DFT results

GaN:O (P6₃mc) with [O] = 9.2×10²⁰ cm⁻³ (2.08% of N sites), periodic neutral impurities, r2SCAN lattice of the undoped host, spin-orbit coupling neglected by TASK on r²SCAN geometries (remark: not checked against measurements) → electron–dopant scattering potential (rms matrix element × cell volume) for states 0.61 Å⁻¹ apart and 1.21 eV from the band edge 110 eV Å³
3C-SiC:Ge (F-43m, [Ge] = 1.5×10²¹ cm⁻³, 3.12% of C sites), periodic neutral impurities, r2SCAN lattice of the undoped host, spin-orbit coupling neglected by HSE06 on r²SCAN geometries (remark: not checked against measurements) → electron–dopant scattering potential (rms matrix element × cell volume) for states 1.44 Å⁻¹ apart and 0.00 eV from the band edge 59 eV Å³
β-Ga2O3 (space group C2/m) doped with 9.5×10²⁰ cm⁻³ In substituting for 2.5% of the Ga, neutral dopants periodically arranged on sites with 6-fold oxygen coordination, undoped lattice constants from r2SCAN, SOC omitted by HSE06 on r²SCAN geometries (remark: not checked against measurements) → electron–dopant scattering potential (rms matrix element × cell volume) for states 0.67 Å⁻¹ apart and 1.19 eV from the band edge 16 eV Å³
1.0×10²¹ cm⁻³ Sn-doped SiC (polytype 4H, P63mc, Si-site dopant fraction 2.08%), neutral dopant in a periodic supercell, hexagonal site with 4 C neighbors, undoped r2SCAN lattice parameters, 3m site symmetry, without SOC by HSE06 on r²SCAN geometries (remark: not checked against measurements; another form is close in energy, and other methods may prefer it) → electron–dopant scattering potential (rms matrix element × cell volume) for states 1.18 Å⁻¹ apart and 0.00 eV from the band edge 17 eV Å³